compound  case  method  result
antipolar o-ZrO₂ (Pbca) with 12.5% of cation sites occupied by Al and 6.25% by Mo  σ = 0, single SQS configuration, Zr₂₆Al₄Mo₂O₆₄  r²SCAN+rVV10  volume per cation 32.69 Å3
vacancy-compensated Zr-doped Zn₀.₆₇Mg₀.₃₃O in the layered hexagonal phase, kept flat, with 4.17% Zr and 4.17% vacancies per cation site  σ = 0, single SQS configuration, Zn₂₈Mg₁₆Zr₂O₄₈  r²SCAN+rVV10  volume per cation 22.51 Å3; c/a ratio 1.267
rock-salt AlN co-doped with 8.33 at.% Sr and 8.33 at.% Si (cation basis)  σ = 0, single SQS configuration, Al₄₀Sr₄Si₄N₄₈  r²SCAN+rVV10  volume per cation 18.30 Å3
AlN in the flat-layer P6_3/mmc-type hexagonal structure (planarity imposed), with Sr on 4.17% and Ge on 4.17% of cation sites  σ = 0, single SQS configuration, Al₄₄Sr₂Ge₂N₄₈  r²SCAN+rVV10  volume per cation 20.24 Å3; c/a ratio 1.270